alpha-quartz SiO2 (P3221), Fe on Si's site, charge +1, spin 3/2, about C2 symmetry, nucleus: O with 2 Si at 1.60 to 1.63 Å, 3.5 Å from the atom with the most spin, mean of 2 alike by PBEsol on HSE06 geometries -> ¹⁷O Fermi contact term -1.47 MHz, ¹⁷O anisotropic HFCC A_aniso (A∥ = A_iso + 2A_aniso) -0.47 MHz, eQV_zz/h at the ¹⁷O nucleus -5.14 MHz, net unpaired spin inside the atomic Voronoi polyhedron 0.006 electrons